Ba2SrCaO4 in P2/m, +1.8% shear strain between [100] and [010] / r²SCAN / lowest optical phonon at the zone centre (negative if imaginary) 61.41 cm⁻¹ / mean electronic relative permittivity 3.788 / long-wavelength refractive index (mean over directions) 1.946
HgMn3Se2Te2 in P3m1, no. 156 / GGA-PBEsol (remark: not the ground state) / lowest optical phonon at the zone centre (negative if imaginary) 20.56 cm⁻¹
HgMgSe4Zn2 in P-4m2, no. 115, -4.5% biaxial strain parallel to (001) / GGA-PBEsol / lowest optical phonon at the zone centre (negative if imaginary) 22.03 cm⁻¹
hexagonal NbSi2 / r²SCAN / lowest optical phonon at the zone centre (negative if imaginary) 147.6 cm⁻¹